Calculated properties

SnGeSe2 (#26), 2D sheet, 1 monolayer by DFT (LDA) (remark: doubtful) -> conduction band minimum below the vacuum level 3.62 eV
WSnS2Te2 (#44), (110)-oriented surface, slab thickness = 10.7 Å by revPBE -> conduction band minimum below the vacuum level 4.58 eV
GaAl4As5 (#82), (100)-oriented surface, slab thickness = 18.0 Å by DFT (LDA) -> conduction band minimum below the vacuum level 4.53 eV
NiSnBr6 (#146), 2D sheet, 1 monolayer by HSEsol -> conduction band minimum below the vacuum level 4.97 eV
ScAlN2 (#156), (11-20)-oriented surface, slab thickness = 6.7 Å by DFT (r2SCAN) -> conduction band minimum below the vacuum level 1.85 eV
SnGeBi4Te8 (#12), 2D sheet, 1 monolayer by rev-vdW-DF2 -> conduction band minimum below the vacuum level 4.48 eV
InGaSeTe, Se_{Te}⁰ in a sheet, supercell of 36 atoms by DFT-PBEsol (remark: doubtful) -> conduction band minimum below the vacuum level 4.50 eV
rock-salt MgSe (Fm-3m), (001) surface, 5.4 Å film by DFT-PBEsol -> conduction band minimum below the vacuum level 3.19 eV
TlI (Fm-3m), (001) surface, 7.1 Å film by DFT-PBE -> conduction band minimum below the vacuum level 2.62 eV [expt.: TlI (Cmcm): electron affinity 3 eV (p-type)]
WSSe, 2D sheet by DFT-PBE -> conduction band minimum below the vacuum level 3.60 eV
MoSSe, 2D sheet by hybrid DFT (HSE06) (remark: doubtful) -> conduction band minimum below the vacuum level 3.64 eV
ScInN2 (P4/mmm), (110) surface, 9.1 Å film by DFT-PBEsol -> conduction band minimum below the vacuum level 3.77 eV